Simulation summary

At the LDA level, ordered In₀.₅Ga₀.₅BPSb (space group No. 156) (superlattice with 1/1 periodicity) shows a volume of 20 Å³ per atom. According to rSCAN, a two-dimensional structure of Cl2 In1 Y1 (remark: doubtful: it includes the strain energy of another functional's geometry) has a formation energy per atom of -1.3 eV/atom. At the PBE+D3(BJ) level, a sheet of SiTe2 (two layers, turned 180°, Te over Si) shows a unit cell dimension a of 3.749 Å, a mean NN distance of 2.708 Å, a vertical height h between the lowest and highest atoms of 9.795 Å and an interlayer separation d (center to center) of 6.540 Å. According to HSE06@PBE, rhombohedral WS₂ has a calculated E_g of 1.3 eV. As measured, WS2 (R3m) has an optical gap of 2.07 eV (3R).